Compound  System  Theory  Remark  log10(kd/s⁻¹) for desorption at 200 °C  log10(kd/s⁻¹) for desorption at 300 °C  log10(kd/s⁻¹) for desorption at 400 °C
IrF6 adsorbed on Ir(100)  -  detailed balance with unit sticking on optB88-vdW//rev-vdW-DF2  the same calculation in rev-vdW-DF2 missed its lab check on binding energies  -10.7  -6.1  -2.8
SiF3N(CH3)2 adsorbed on Ti5Si3(0001) exposing both Si and Ti atoms  -  detailed balance with unit sticking on optB88-vdW//rev-vdW-DF2  the same calculation in rev-vdW-DF2 missed its lab check on binding energies; the program warned about an electronic state  -3.1  0.7  3.3
AlClI2(ads) on Ni2Al3(10-11) with Al termination  -  detailed balance with unit sticking on optB88-vdW//rev-vdW-DF2  the same calculation in rev-vdW-DF2 missed its lab check on binding energies  -13.3  -8.0  -4.4
CH2CCHCCH(ads) on NiAl(100) with Al termination  -  detailed balance with unit sticking on r2SCAN+rVV10//rev-vdW-DF2  the same calculation in rev-vdW-DF2 missed its lab check on binding energies  -31.3  -22.3  -16.0
adsorbed AlH2(acac) on the mixed Al/Ru-terminated RuAl(110) surface  acac: acetylacetonate  detailed balance with unit sticking on optB88-vdW//rev-vdW-DF2  the same calculation in rev-vdW-DF2 missed its lab check on binding energies  -20.4  -13.7  -9.1
AlI3 on θ-CuAl2(101), Al/Cu termination  -  detailed balance with unit sticking on optB88-vdW//rev-vdW-DF2  the same calculation in rev-vdW-DF2 missed its lab check on binding energies  -3.4  0.1  2.5
cyclo[C(CH3)(SiI3)CHCHCHCH] adsorbed on Si-terminated ZrSi2(021) (axes c < a < b)  -  detailed balance with unit sticking on r2SCAN+rVV10//rev-vdW-DF2  the same calculation in rev-vdW-DF2 missed its lab check on binding energies  5.3  7.8  9.5
HCHO adsorbed on Al/Cu-terminated η2-CuAl(001) (axes b < c < a)  -  detailed balance with unit sticking on rev-vdW-DF2  this method missed its lab check on binding energies  -5.4  -1.6  1.1
SiF3CH3 adsorbed on Ni/Si-terminated NiSi(010) (axes b < a < c)  -  detailed balance with unit sticking on r2SCAN+rVV10//rev-vdW-DF2  the same calculation in rev-vdW-DF2 missed its lab check on binding energies  12.3  12.8  13.0
Al(C2H5)2F on Al-terminated D0₂₃-ZrAl3(110)  -  detailed balance with unit sticking on optB88-vdW//rev-vdW-DF2  the same calculation in rev-vdW-DF2 missed its lab check on binding energies; some starts fell apart, so it may be short-lived  1.0  4.0  6.1
cyclo-CH(SiI3)CHCHCHCH adsorbed on the Co/Si-terminated CoSi2(110) surface  -  detailed balance with unit sticking on rev-vdW-DF2  this method missed its lab check on binding energies  2.4  5.6  7.8
SiHF3 adsorbed on Pt(111)  -  detailed balance with unit sticking on optB88-vdW//rev-vdW-DF2  the same calculation in rev-vdW-DF2 missed its lab check on binding energies; some starts fell apart, so it may be short-lived  12.4  12.7  13.0